Calculated properties

ωB97M-V/C-PCM//B3LYP-D4 gives Si–N bond cleavage in the silicon nitride cluster model SiH(OH)2-NHSiH3 by two HF molecules in aqueous solution (associative route in 1 M pre-associated etchant with 3 extra explicit solvent waters) (remark: this method missed its lab check) a G(reactant complex) − G(separated reactants) at 25 °C of 28.0 kJ mol⁻¹, an activation free energy from the separated reactants to the first transition state (Si–F bond formation) at 25 °C of 48.3 kJ mol⁻¹, a ΔG of the adduct intermediate with respect to the separate reactants at 25 °C of -10.1 kJ mol⁻¹ and a Gibbs free energy of the product complex relative to the separated reactants at 25 °C of -46.6 kJ mol⁻¹.
r2SCAN-D4/SMD//B3LYP-D4 predicts that the aqueous cleavage of the Si-Si bond of SiH2-Si on an edge of a ten-atom cage cut from silicon and capped with H, as on a (100) face (a cluster model of silicon) by NH2O⁻ (3 further explicit waters, etchant at 1 mol/L, associative path) (remark: this method missed its lab check) has a G(reactant complex) − G(separated reactants) at 25 °C of 25.2 kJ mol⁻¹, an activation free energy from the separated reactants to the first transition state (Si–O bond formation) at 25 °C of 26.5 kJ mol⁻¹, a Gibbs free energy of the first intermediate (adduct) relative to the separated reactants at 25 °C of 3.2 kJ mol⁻¹, a ΔG(separated reactants → TS2) for Si–Si bond cleavage at 25 °C of 48.4 kJ mol⁻¹, a relative free energy of the bond-cleaved second intermediate bearing a new group on its center (25 °C, sum of isolated reactants set to zero) of 16.5 kJ mol⁻¹ and a relative Gibbs energy of IM3 at 25 °C (bond broken, new group bound to the center, separated reactants = 0) of 52.3 kJ mol⁻¹.
ωB97M-V/C-PCM//B3LYP-D4 gives aqueous In-N scission with HF as the etching species (In(OH)2(H2O)-NHIn(OH)2(H2O) cluster for InN) (3 additional explicit H₂O, etchant at 1 mol L⁻¹, path starting with binding of the new group at the metal center) (remark: this method missed its lab check; includes the metal's uptake of water; the metal may hold too few waters; forms with a further bridge, which can be much lower, were left out) a G(reactant complex) − G(separated reactants) at 25 °C of -82.0 kJ mol⁻¹, a relative Gibbs energy of TS2 (In-N cleavage and H transfer, 25 °C, separated reactants = 0) of -33.1 kJ mol⁻¹ and a Gibbs free energy of the product complex relative to the separated reactants at 25 °C of -106.9 kJ mol⁻¹.
LC-ωPBE-D3(BJ)/SMD//B3LYP-D4 gives the aqueous cleavage of the Si-Si bond of SiF3-SiH2PH2 (a cluster model of phosphorus-doped silicon) by HF (extra explicit waters: 3, etchant: 1 M, mechanism: associative) (remark: this method missed its lab check) a G(reactant complex) − G(separated reactants) at 25 °C of 31.5 kJ mol⁻¹, a Gibbs energy of the first transition state relative to the separated reactants (Si-F forms, Si-O forms and H transfer, 25 °C) of 51.9 kJ/mol, a ΔG of the adduct intermediate with respect to the separate reactants at 25 °C of 34.3 kJ mol⁻¹, a G(TS2) − G(separated reactants) for Si–Si cleavage with H transfer at 25 °C of 120.1 kJ mol⁻¹ and a Gibbs free energy of the product complex relative to the separated reactants at 25 °C of -89.3 kJ mol⁻¹.
LC-ωPBE-D3(BJ)/SMD//B3LYP-D4 gives the aqueous oxidation of the Si-H bond of Si(CH3)3-H (a cluster model of hydrogen-rich SiC or SiCO) by peracetic acid (single-step oxidation in 1 M etchant, 3 extra water molecules treated explicitly) (remark: this method missed its lab check) a G(reactant complex) − G(separated reactants) at 25 °C of 21.2 kJ mol⁻¹, an activation free energy ΔG‡ with respect to the isolated reactants for Si–H/O–O cleavage and Si–O/H–O formation with 2 H transferred at 25 °C of 146.7 kJ mol⁻¹ and a Gibbs free energy of the product complex relative to the separated reactants at 25 °C of -425.6 kJ mol⁻¹.
PBE0-D3(BJ)/SMD//B3LYP-D4 predicts that the H2F3⁻-induced splitting of the Si–N bond of the water-solvated silicon nitride cluster Si(NHSiH3)F2-NHSiH3 (extra explicit waters: 3, etchant: 1 M, mechanism: associative) (remark: this method missed its lab check) has a G(reactant complex) − G(separated reactants) at 25 °C of 25.2 kJ mol⁻¹, a relative Gibbs energy of TS1 (Si-F bond forming and H transfer, 25 °C, separated reactants taken as zero) of 46.9 kJ mol⁻¹, a Gibbs free energy of the first intermediate (adduct) relative to the separated reactants at 25 °C of 9.9 kJ mol⁻¹, a free energy of the second transition state (2 hydrogen transfers) with respect to the isolated reactants at 25 °C of 8.3 kJ mol⁻¹, a Gibbs free energy change from the separated reactants to the second intermediate, an adduct, at 25 °C of -1.4 kJ mol⁻¹ and a TS3 free energy relative to the reactants at infinite separation (Si-F bond-forming step with H transfer, T = 25 °C) of 19.5 kJ mol⁻¹.
PBE0-D3(BJ)/SMD//B3LYP-D4 predicts that the aqueous cleavage of the Sn-O bond of Sn(CH3)(OH)2-OSn(OH)2CH3 (a cluster model of a tin-oxo resist) by acetic acid (3 further explicit waters, etchant at 1 mol/L, a path on which the metal first binds the new group) (remark: this method missed its lab check; includes the metal's uptake of water; the metal may hold too few waters; forms with a further bridge, which can be much lower, were left out) has a G(reactant complex) − G(separated reactants) at 25 °C of -17.4 kJ mol⁻¹ and a Gibbs free energy of the intermediate (bond intact, new non-water ligand on the metal) relative to the separated reactants at 25 °C of -30.9 kJ mol⁻¹.
PBE0-D3(BJ)/SMD//B3LYP-D4 predicts that Si–Si bond rupture on H₂O attack in aqueous medium (silicon represented by the cluster Si(SiH3)(OH)2–SiH3) (microsolvated with 1 extra H2O, in neat H2O, associative (via adduct)) (remark: this method missed its lab check) has a G(reactant complex) − G(separated reactants) at 25 °C of 9.0 kJ mol⁻¹, a free energy of activation from the separated reactants to the first transition state at 25 °C (Si–O bond formation with 2 hydrogen transfers) of 107.8 kJ mol⁻¹, a ΔG of the adduct intermediate with respect to the separate reactants at 25 °C of 100.5 kJ mol⁻¹, a G(TS2) − G(separated reactants) for Si–Si cleavage with H transfer at 25 °C of 110.9 kJ mol⁻¹ and a Gibbs free energy of the product complex relative to the separated reactants at 25 °C of -79.1 kJ mol⁻¹.
LC-ωPBE-D3(BJ)/SMD//B3LYP-D4 predicts that the aqueous cleavage of the Si-Sb bond of SiH2(OH)-SbH2 (a cluster model of antimony-doped silicon) by HF2⁻ with NH4⁺ (associative route in 1 M pre-associated etchant with 3 extra explicit solvent waters) (remark: this method missed its lab check) has a G(reactant complex) − G(separated reactants) at 25 °C of 21.7 kJ mol⁻¹, an activation free energy from the separated reactants to the first transition state (Si–F bond formation) at 25 °C of 47.6 kJ mol⁻¹, a Gibbs free energy of the first intermediate (adduct) relative to the separated reactants at 25 °C of 34.7 kJ mol⁻¹, a ΔG(isolated reactants → transition state 2) for cleavage of the Si–Sb bond at 25 °C of 43.6 kJ mol⁻¹, a relative free energy of the bond-cleaved second intermediate bearing a new group on its center (25 °C, sum of isolated reactants set to zero) of 34.4 kJ mol⁻¹ and a Gibbs free energy of the product complex relative to the separated reactants at 25 °C of -69.9 kJ mol⁻¹.
PBE0-D3(BJ)/SMD//B3LYP-D4 gives Ti–N bond cleavage in Ti(OH)3-NH2 (a cluster model of an oxidized titanium nitride surface) by HF2⁻ in aqueous solution (3 additional explicit H₂O, etchant at 1 mol L⁻¹, path starting with binding of the new group at the metal center) (remark: this method missed its lab check; includes the metal's uptake of water; the metal may hold too few waters) a G(reactant complex) − G(separated reactants) at 25 °C of -0.3 kJ mol⁻¹, a ΔG of the first intermediate (bond unbroken, new non-aqua ligand on the metal) vs. separated reactants at 25 °C of -27.8 kJ mol⁻¹ and a Gibbs energy of the Ti–F bond-forming transition state (TS2) at 25 °C measured from the reactants at infinite separation of -16.1 kJ mol⁻¹.
PBE0-D3(BJ)/SMD//B3LYP-D4 predicts that oxidation of the Si-H bond of SiH2(GeH3)-H (SiGe cluster model) by H2O2(aq) with F⁻(aq) (+3 explicit H2O, [preassociated etchant] = 1 M, stepwise oxidation) (remark: this method missed its lab check) has a G(reactant complex) − G(separated reactants) at 25 °C of 24.1 kJ mol⁻¹, a free energy of activation from the separated reactants to the first transition state at 25 °C (Si–O bond formation with 2 hydrogen transfers) of 72.3 kJ mol⁻¹, a ΔG of the adduct intermediate with respect to the separate reactants at 25 °C of 68.4 kJ mol⁻¹, a Gibbs free energy change from the separate reactants to transition state 2 (O–H bond formation, Si–H and O–O bond rupture, H transfer) at 25 °C of 110.5 kJ mol⁻¹ and a Gibbs free energy of the product complex relative to the separated reactants at 25 °C of -393.0 kJ mol⁻¹.
ωB97M-V/C-PCM//B3LYP-D4 predicts that NH3-mediated water attack that cleaves the Si–C bond of Si(OSiH3)2(OH)-CH3 (a molecular model of a low-κ organosilicate) in aqueous solution (extra explicit waters: 3, etchant: 1 M, mechanism: associative) (remark: this method missed its lab check) has a G(reactant complex) − G(separated reactants) at 25 °C of 26.4 kJ mol⁻¹, a relative Gibbs energy of TS1 (Si-O bond forming and H transfer, 25 °C, separated reactants taken as zero) of 73.2 kJ mol⁻¹, a ΔG of the adduct intermediate with respect to the separate reactants at 25 °C of 61.1 kJ mol⁻¹, a G(TS2) − ΣG(isolated reactants) for Si–C bond breaking with H transfer at 25 °C of 167.7 kJ mol⁻¹ and a Gibbs free energy of the product complex relative to the separated reactants at 25 °C of -65.2 kJ mol⁻¹.
ωB97M-V/SMD//B3LYP-D4 gives the aqueous cleavage of the Hf-N bond of HfF3-NHHf(OH)3 (a cluster model of the oxidised surface of a nitride of Hf) by H3PO4 (3 further explicit waters, etchant at 1 mol/L, a path on which the metal first binds the new group) (remark: this method missed its lab check; includes the metal's uptake of water; the metal may hold too few waters; forms with a further bridge, which can be much lower, were left out) a G(reactant complex) − G(separated reactants) at 25 °C of -184.9 kJ mol⁻¹, an activation free energy from the separated reactants to the first transition state (Hf–O bond formation) at 25 °C of -168.5 kJ mol⁻¹, a Gibbs free energy of the intermediate (bond intact, new non-water ligand on the metal) relative to the separated reactants at 25 °C of -241.7 kJ mol⁻¹, a ΔG(isolated reactants → transition state 2) for cleavage of the Hf–N bond at 25 °C of -174.3 kJ mol⁻¹ and a Gibbs free energy of the product complex relative to the separated reactants at 25 °C of -281.3 kJ mol⁻¹.
DLPNO-CCSD(T)/CBS//B3LYP-D4 plus ωB97M-V/SMD solvation gives aqueous Al-P scission with HF as the etching species (AlCl2(H2O)-PH2 cluster for AlP) (3 additional explicit H₂O, etchant at 1 mol L⁻¹, path starting with binding of the new group at the metal center) (remark: this method missed its lab check; includes the metal's uptake of water; the metal may hold too few waters) a G(reactant complex) − G(separated reactants) at 25 °C of 6.9 kJ mol⁻¹, a ΔG‡(TS1) vs. separated reactants, 3 H transfers, 25 °C of 18.0 kJ mol⁻¹, a Gibbs free energy of Int-1 referenced to reactants at infinite separation, bond whole, no new group besides water on the metal, T = 25 °C of -63.1 kJ mol⁻¹, a free energy of the second transition state (Al–F bond formation and hydrogen transfer) with respect to the isolated reactants at 25 °C of -6.5 kJ mol⁻¹, a Gibbs free energy change at 25 °C from the separated reactants to the second intermediate, with the bond intact and a new non-water ligand on the metal center of -95.2 kJ mol⁻¹ and a Gibbs free energy of the product complex relative to the separated reactants at 25 °C of -120.8 kJ mol⁻¹.
ωB97M-V/SMD//B3LYP-D4 predicts that OH⁻-mediated Si–O bond scission in aqueous SiF3-OHf(OH)3 (a molecular model of hafnium silicate) (extra explicit waters: 3, etchant: 1 M, mechanism: associative) (remark: this method missed its lab check; includes the metal's uptake of water; the metal may hold too few waters; forms with a further bridge, which can be much lower, were left out) has a G(reactant complex) − G(separated reactants) at 25 °C of -91.7 kJ mol⁻¹, a relative Gibbs energy of TS1 (Si-O bond forming and H transfer, 25 °C, separated reactants taken as zero) of -73.3 kJ mol⁻¹, a Gibbs free energy of the first intermediate (adduct) relative to the separated reactants at 25 °C of -107.2 kJ mol⁻¹, a free energy of the second transition state (2 hydrogen transfers) with respect to the isolated reactants at 25 °C of -62.9 kJ mol⁻¹, a Gibbs free energy change from the separated reactants to the second intermediate, an adduct, at 25 °C of -90.9 kJ mol⁻¹ and a TS3 free energy relative to the reactants at infinite separation (Si-O bond-forming step with H transfer, T = 25 °C) of -68.9 kJ mol⁻¹.
ωB97M-V/C-PCM//B3LYP-D4 gives the GeH(SiH3)2-SiH3 + OH⁻ + N(CH3)4⁺ reaction (aqueous, Ge-Si cleavage, SiGe cluster model) (3 extra explicit H2O, [preassociated etchant] = 1 M, direct route, no adduct) (remark: this method missed its lab check) a G(reactant complex) − G(separated reactants) at 25 °C of 39.1 kJ mol⁻¹, a first-step Gibbs energy barrier relative to the infinitely separated reactants (Ge–O bond making, Ge–Si bond breaking and H transfer, 25 °C) of 113.9 kJ mol⁻¹, a Gibbs energy with respect to the infinitely separated reactants of the intermediate with the bond cleaved and a new group attached to the centre at 25 °C of 103.2 kJ mol⁻¹, a relative free energy of the second transition structure (H transfer) at 25 °C, with the sum of the isolated reactants set to zero of 115.2 kJ mol⁻¹ and a Gibbs free energy of the product complex relative to the separated reactants at 25 °C of 33.6 kJ mol⁻¹.
ωB97M-V/C-PCM//B3LYP-D4 predicts that the aqueous GaF2(H2O)-OGa(OH)2(H2O) + HF2⁻ reaction (Ga–O cleavage, Ga2O3 cluster model) (3 additional explicit H₂O, etchant at 1 mol L⁻¹, path starting with binding of the new group at the metal center) (remark: this method missed its lab check; includes the metal's uptake of water; the metal may hold too few waters; forms with a further bridge, which can be much lower, were left out) has a G(reactant complex) − G(separated reactants) at 25 °C of -46.8 kJ mol⁻¹ and a ΔG of the first intermediate (bond unbroken, new non-aqua ligand on the metal) vs. separated reactants at 25 °C of -64.8 kJ mol⁻¹.
r2SCAN-D4/SMD//B3LYP-D4 predicts that the reaction SiF3-SiH2OH + HF2⁻ (Si-Si cleavage, aqueous, Si cluster model) (extra explicit waters: 3, etchant: 1 M, mechanism: associative) (remark: this method missed its lab check) has a G(reactant complex) − G(separated reactants) at 25 °C of -0.1 kJ mol⁻¹, an activation free energy from the separated reactants to the first transition state (Si–F bond formation) at 25 °C of 2.7 kJ mol⁻¹, a Gibbs free energy of the first intermediate (adduct) relative to the separated reactants at 25 °C of -33.1 kJ mol⁻¹, a free energy of the second transition state (Si–F bond formation and hydrogen transfer) with respect to the isolated reactants at 25 °C of -10.6 kJ mol⁻¹, a Gibbs free energy change from the separated reactants to the second intermediate, an adduct, at 25 °C of -17.6 kJ mol⁻¹ and a ΔG_rel(TS3) vs. separated reactants, Si-Si dissociation, 25 °C of 30.7 kJ mol⁻¹.
ωB97M-V/SMD//B3LYP-D4 predicts that the aqueous reaction of water with the SiO2 model cluster Si(OH)F2-OSiH3 that breaks the Si–O bond (microsolvated with 1 extra H2O, in neat H2O, associative (via adduct)) (remark: this method missed its lab check) has a G(reactant complex) − G(separated reactants) at 25 °C of 9.4 kJ mol⁻¹, an activation free energy from the separated reactants to the first transition state (Si–O bond formation) at 25 °C of 27.6 kJ mol⁻¹, a Gibbs free energy of the first intermediate (adduct) relative to the separated reactants at 25 °C of 26.8 kJ mol⁻¹, a relative free energy of the second transition structure (H transfer) at 25 °C, with the sum of the isolated reactants set to zero of 63.6 kJ mol⁻¹, a Gibbs free energy change from the separated reactants to the second intermediate, an adduct, at 25 °C of 56.1 kJ mol⁻¹ and a G(INT3, adduct) − G(separated reactants) at 25 °C of 41.4 kJ mol⁻¹.
r2SCAN-D4/SMD//B3LYP-D4 predicts that the aqueous cleavage of the Ga-O bond of Ga(OH)2(H2O)-OIn(OH)2(H2O) (a cluster model of an oxide of In, Ga, Zn or Sn, such as IGZO or ITO) by H2O2 (keeping its O-O bond) (3 additional explicit H₂O, etchant at 1 mol L⁻¹, path starting with binding of the new group at the metal center) (remark: this method missed its lab check; includes the metal's uptake of water; the metal may hold too few waters; forms with a further bridge, which can be much lower, were left out) has a G(reactant complex) − G(separated reactants) at 25 °C of -60.4 kJ mol⁻¹, a relative Gibbs energy of TS1 (Ga-O bond forming and H transfer, 25 °C, separated reactants taken as zero) of -50.6 kJ mol⁻¹, a Gibbs free energy of the intermediate (bond intact, new non-water ligand on the metal) relative to the separated reactants at 25 °C of -55.3 kJ mol⁻¹, a ΔG(isolated reactants → transition state 2) for cleavage of the Ga–O bond at 25 °C of -21.6 kJ mol⁻¹ and a Gibbs free energy of the product complex relative to the separated reactants at 25 °C of -40.2 kJ mol⁻¹.
ωB97M-V/C-PCM//B3LYP-D4 predicts that the aqueous cleavage of the Si-O bond of Si(CH3)2(OH)-OSi(OH)3 (a cluster model of a low-k organosilicate) by H2F3⁻ (3 further explicit waters, etchant at 1 mol/L, associative path) (remark: this method missed its lab check) has a G(reactant complex) − G(separated reactants) at 25 °C of 1.0 kJ mol⁻¹, a relative Gibbs energy of TS1 (Si-F bond forming and H transfer, 25 °C, separated reactants taken as zero) of 68.4 kJ mol⁻¹, a ΔG of the adduct intermediate with respect to the separate reactants at 25 °C of 62.4 kJ mol⁻¹, a ΔG(isolated reactants → transition state 2) for cleavage of the Si–O bond at 25 °C of 65.8 kJ mol⁻¹ and a Gibbs free energy of the product complex relative to the separated reactants at 25 °C of 2.1 kJ mol⁻¹.
LC-ωPBE-D3(BJ)/SMD//B3LYP-D4 gives the aqueous reaction of water with the Ta2O5 model cluster TaO(OH)2-OTaO(OH)2 that breaks the Ta–O bond (extra explicit H2O: 6, medium: pure water, reaction: hydrolysis) (remark: this method missed its lab check; includes the metal's uptake of water; the metal may hold too few waters; forms with a further bridge, which can be much lower, were left out) a G(reactant complex) − G(separated reactants) at 25 °C of -119.5 kJ mol⁻¹, a ΔG‡ (Ta–O cleavage, 25 °C, vs. separated reactants) of -53.5 kJ mol⁻¹ and a Gibbs free energy of the product complex relative to the separated reactants at 25 °C of -78.2 kJ mol⁻¹.
LC-ωPBE-D3(BJ)/SMD//B3LYP-D4 predicts that aqueous Si-N acid hydrolysis of SiF3-N(SiH3)2 (SiN cluster model) with H3O⁺ (extra explicit waters: 6, etchant: 1 M, mechanism: associative) (remark: this method missed its lab check; probably too high, as the hydronium must stay beside the bond) has a G(reactant complex) − G(separated reactants) at 25 °C of 34.8 kJ mol⁻¹, an activation free energy from the separated reactants to the first transition state (Si–O bond formation) at 25 °C of 41.1 kJ mol⁻¹, a Gibbs free energy of the first intermediate (adduct) relative to the separated reactants at 25 °C of 23.0 kJ mol⁻¹, a Gibbs free energy change from the separated reactants to the second intermediate, an adduct, at 25 °C of 25.9 kJ mol⁻¹, a G(TS3, H transfer) − G(isolated reactants) at 25 °C of 29.7 kJ mol⁻¹ and a G(INT3, adduct) − G(separated reactants) at 25 °C of 9.9 kJ mol⁻¹.
ωB97M-V/C-PCM//B3LYP-D4 predicts that the aqueous cleavage of the Si-O bond of Si(OH)F2-OSi(OH)3 (a cluster model of SiO2) by OH⁻ with N(CH3)4⁺ (3 further explicit waters, etchant at 1 mol/L, its parts already together, associative path) (remark: this method missed its lab check) has a G(reactant complex) − G(separated reactants) at 25 °C of -63.1 kJ mol⁻¹, a Gibbs free energy of the first intermediate (adduct) relative to the separated reactants at 25 °C of -24.1 kJ mol⁻¹, a free energy of the second transition state (2 hydrogen transfers) with respect to the isolated reactants at 25 °C of -23.8 kJ mol⁻¹, a Gibbs free energy change from the separated reactants to the second intermediate, an adduct, at 25 °C of -94.4 kJ mol⁻¹, a free energy at 25 °C of the third activated complex (cleavage of the Si-O bond) with the separated reactants taken as zero of -24.8 kJ mol⁻¹ and a Gibbs free energy of the product complex relative to the separated reactants at 25 °C of -52.5 kJ mol⁻¹.
r2SCAN-D4/SMD//B3LYP-D4 gives the aqueous oxidation of the Si-B bond of Si(OH)3-BH3⁻ (a cluster model of boron-doped silicon) by HO2⁻ (3 further explicit waters, etchant at 1 mol/L, one-step oxidation) (remark: this method missed its lab check; continuum solvation is poor at so high a charge) a G(reactant complex) − G(separated reactants) at 25 °C of 6.3 kJ mol⁻¹, a transition-state Gibbs free energy relative to separated reactants, Si-O and B-O formation, Si-B and O-O cleavage and H transfer at 25 °C of 37.5 kJ mol⁻¹ and a Gibbs free energy of the product complex relative to the separated reactants at 25 °C of -481.8 kJ mol⁻¹.
LC-ωPBE-D3(BJ)/SMD//B3LYP-D4 predicts that Zn–O cleavage by HF(aq) in Zn(OH)(H2O)2–OIn(OH)2(H2O) (In, Ga, Zn or Sn oxide model cluster, e.g. for IGZO or ITO) (3 additional explicit H₂O, etchant at 1 mol L⁻¹, path starting with binding of the new group at the metal center) (remark: this method missed its lab check; includes the metal's uptake of water; the metal may hold too few waters; forms with a further bridge, which can be much lower, were left out) has a G(reactant complex) − G(separated reactants) at 25 °C of -28.4 kJ mol⁻¹, an activation free energy from the separated reactants to the first transition state (Zn–F bond formation) at 25 °C of -14.3 kJ mol⁻¹, a Gibbs free energy of the intermediate (bond intact, new non-water ligand on the metal) relative to the separated reactants at 25 °C of -39.2 kJ mol⁻¹, a G(TS2) − G(separated reactants), Zn–O forming, Zn–O breaking, 25 °C of 0.9 kJ mol⁻¹ and a Gibbs free energy of the product complex relative to the separated reactants at 25 °C of -26.6 kJ mol⁻¹.
r2SCAN-D4/SMD//B3LYP-D4 predicts that the aqueous cleavage of the W-N bond of WO2(OH)-NHWO2OH (a cluster model of the oxidised surface of a nitride of W) by H3PO4 (3 further explicit waters, etchant at 1 mol/L, a path on which the metal first binds the new group) (remark: this method missed its lab check; includes the metal's uptake of water; the metal may hold too few waters; forms with a further bridge, which can be much lower, were left out) has a G(reactant complex) − G(separated reactants) at 25 °C of -48.4 kJ mol⁻¹, a relative Gibbs energy of TS1 (W-O bond forming and H transfer, 25 °C, separated reactants taken as zero) of -20.6 kJ mol⁻¹, a ΔG of the first intermediate (bond unbroken, new non-aqua ligand on the metal) vs. separated reactants at 25 °C of -66.0 kJ mol⁻¹, a Gibbs energy of the W–O bond-forming transition state (TS2) at 25 °C measured from the reactants at infinite separation of -45.4 kJ mol⁻¹, a Gibbs free energy change at 25 °C from the separated reactants to the second intermediate, with the bond intact and a new non-water ligand on the metal center of -62.6 kJ mol⁻¹ and a Gibbs free energy of the product complex relative to the separated reactants at 25 °C of -117.4 kJ mol⁻¹.
PBE0-D3(BJ)/SMD//B3LYP-D4 predicts that the Si–H oxidation reaction of Si(OH)3-H with the ClO⁻ ion in aqueous solution (multistep oxidation in 1 M etchant with 3 extra explicit solvent waters) (remark: this method missed its lab check) has a G(reactant complex) − G(separated reactants) at 25 °C of 1.2 kJ mol⁻¹, an activation free energy from the separated reactants to the first transition state (Si–O bond formation) at 25 °C of 37.9 kJ mol⁻¹, a ΔG of the adduct intermediate with respect to the separate reactants at 25 °C of 33.2 kJ mol⁻¹, a second-transition-state Gibbs free energy relative to the reactant asymptote, H-O forms, Si-H breaks and O-Cl breaks, 25 °C of 57.2 kJ mol⁻¹ and a Gibbs free energy of the product complex relative to the separated reactants at 25 °C of -421.9 kJ mol⁻¹.
PBE0-D3(BJ)/SMD//B3LYP-D4 gives the aqueous cleavage of the Si-Si bond of Si(NH2)3-SiH3 (a cluster model of silicon-rich nitride) by HF2⁻ (3 further explicit waters, etchant at 1 mol/L, associative path) (remark: this method missed its lab check) a G(reactant complex) − G(separated reactants) at 25 °C of 18.6 kJ mol⁻¹, an activation free energy from the separated reactants to the first transition state (Si–F bond formation) at 25 °C of 35.2 kJ mol⁻¹, a Gibbs free energy of the first intermediate (adduct) relative to the separated reactants at 25 °C of -18.9 kJ mol⁻¹, a Gibbs energy of the Si–F bond-forming transition state (TS2) at 25 °C measured from the reactants at infinite separation of 50.5 kJ mol⁻¹, a Gibbs free energy change from the separated reactants to the second intermediate, an adduct, at 25 °C of 14.5 kJ mol⁻¹ and a ΔG_rel(TS3) vs. separated reactants, Si-Si dissociation, 25 °C of 38.4 kJ mol⁻¹.
ωB97M-V/C-PCM//B3LYP-D4 gives acid hydrolysis of the Si–O bond in SiF3-OTi(OH)3 (titanium silicate cluster model) with H3O⁺ in aqueous solution (extra explicit waters: 3, etchant: 1 M, mechanism: associative) (remark: this method missed its lab check; includes the metal's uptake of water; the metal may hold too few waters; forms with a further bridge, which can be much lower, were left out) a G(reactant complex) − G(separated reactants) at 25 °C of -10.2 kJ mol⁻¹, an activation free energy from the separated reactants to the first transition state (Si–O bond formation) at 25 °C of 12.2 kJ mol⁻¹, a Gibbs free energy of the first intermediate (adduct) relative to the separated reactants at 25 °C of 8.9 kJ mol⁻¹, a relative free energy of the second transition structure (H transfer) at 25 °C, with the sum of the isolated reactants set to zero of 20.0 kJ mol⁻¹, a Gibbs free energy change from the separated reactants to the second intermediate, an adduct, at 25 °C of 20.7 kJ mol⁻¹ and a free energy at 25 °C of the third activated complex (cleavage of the Si-O bond) with the separated reactants taken as zero of 33.5 kJ mol⁻¹.
PBE0-D3(BJ)/SMD//B3LYP-D4 gives the aqueous TaO(OH)2-OTaO(OH)2 + H2PO4⁻ reaction (Ta–O cleavage, Ta2O5 cluster model) (3 additional explicit H₂O, etchant at 1 mol L⁻¹, path starting with binding of the new group at the metal center) (remark: this method missed its lab check; includes the metal's uptake of water; the metal may hold too few waters; forms with a further bridge, which can be much lower, were left out) a G(reactant complex) − G(separated reactants) at 25 °C of -67.4 kJ mol⁻¹, an activation free energy from the separated reactants to the first transition state (Ta–O bond formation) at 25 °C of -50.4 kJ mol⁻¹, a ΔG of the first intermediate (bond unbroken, new non-aqua ligand on the metal) vs. separated reactants at 25 °C of -94.0 kJ mol⁻¹, a relative free energy of the second transition structure (H transfer) at 25 °C, with the sum of the isolated reactants set to zero of -75.9 kJ mol⁻¹, a Gibbs free energy change at 25 °C from the separated reactants to the second intermediate, with the bond intact and a new non-water ligand on the metal center of -78.4 kJ mol⁻¹ and a free energy at 25 °C of the third activated complex (cleavage of the Ta-O bond) with the separated reactants taken as zero of -47.9 kJ mol⁻¹.
LC-ωPBE-D3(BJ)/SMD//B3LYP-D4 gives aqueous acid attack by H3O⁺ on cluster-modeled SiO2 (Si(OSiH3)(OH)2-OH) with hydrolytic Si-O bond rupture (extra explicit waters: 3, etchant: 1 M, mechanism: associative) (remark: this method missed its lab check; probably too high, as the hydronium must stay beside the bond) a G(reactant complex) − G(separated reactants) at 25 °C of 29.7 kJ mol⁻¹, a relative Gibbs energy of TS1 (Si-O bond forming and H transfer, 25 °C, separated reactants taken as zero) of 70.9 kJ mol⁻¹, a ΔG of the adduct intermediate with respect to the separate reactants at 25 °C of 60.9 kJ mol⁻¹, a relative Gibbs energy of TS2 (Si-O cleavage and H transfer, 25 °C, separated reactants = 0) of 72.7 kJ mol⁻¹ and a Gibbs free energy of the product complex relative to the separated reactants at 25 °C of 31.2 kJ mol⁻¹.